When rhombohedral AgKH2 in R3m, #160 is calculated with DD-RSH-CAM, the calculated minimum direct band gap is 3.102 eV. When orthorhombic BaCaBi2O4I2 in Amm2, #38 is calculated with r2SCAN, the E_f is -2.05 eV/atom. When tetragonal Pd3Ge in I4/mcm, #140 is calculated with r2SCAN+SOC, the E_f is -0.42 eV/atom. When TaS2 in R-3m (-1.6% biaxial strain in the (0001) plane) is calculated with HSE06+D3(BJ), the calculated energy band gap is 0.00 eV.